Computed values

| formula | system | theory | remark | ΔφBn on switching P from pointing toward the electrode to pointing away from it [eV] |
|---|---|---|---|---|
| tetragonal P4mm KNbO3(001) ferroelectric capacitor with Pt(001) electrodes under short-circuit boundary conditions | 17 cation planes thick, ending in KO, fcc Pt strained to fit the film, abrupt single-domain model | PBEsol with a finer k-mesh on r2SCAN+rVV10 geometries | the same calculation in r2SCAN+rVV10 missed its lab check; a band edge may be pinned at the Fermi level; includes any change in the interface's bonding | 0.76 |